First-principles data

| Compound | Symmetry | System | Theory | Calculated band gap Eg [eV] |
|---|---|---|---|---|
| pyrochlore Sc2Si2O7 | Fd-3m | - | hybrid DFT (HSE06) | 5.71 |
| Nb3Th2AuO12 | C2/c | - | hybrid DFT (HSE06) | 3.34 |
| MoCu2Te4 | I-43m | - | hybrid DFT (HSE06) | 0.84 |
| Ag8Cd3InCmSn3Te12S4 | Pm | - | hybrid DFT (HSE06) | 0.76 |
| Sr4NaSiS4 | P-4b2 | non-spin-polarized | DFT (r2SCAN) | 0.65 |
| Ag31Te8IS8O32 | P1 | - | r2SCANh | 1.81 |
| indium orthoniobate | P2/c | - | DD-r2SCANH with spin-orbit coupling | 5.55 |
| Ba2Cd3O5 | C2/m | - | hybrid DFT (HSE06) | 1.81 |
| InRb3Sb2 | Ibam | - | hybrid DFT (HSE06) | 1.22 |
| lithium metaantimonate | R3c | - | hybrid DFT (HSE06) | 3.78 |
| Ga3PSe3 | Cmc21 | - | r2SCAN+rVV10 | 1.44 |
| Cd3HgO2F4 | Ibca | - | hybrid DFT (HSE06) | 3.00 |